Fe2GeSi [P21] / DFT-PBE / cell volume per atom: 11.9 Å³/atom
TiPdPt$_2$Si$_3$Ge [Pm], -0.75% uniaxial strain along [001] / DFT-PBEsol / cell volume per atom: 15.3 Å³/atom
TaTi$_3$Si$_3$Ge [Pmm2], -2.4% biaxial strain in the (001) plane / DFT-PBEsol / cell volume per atom: 14.5 Å³/atom
CoPt$_2$NiGe$_4$ [Pm], +1.6% uniaxial strain along [100] / DFT-r2SCAN / cell volume per atom: 14.8 Å³/atom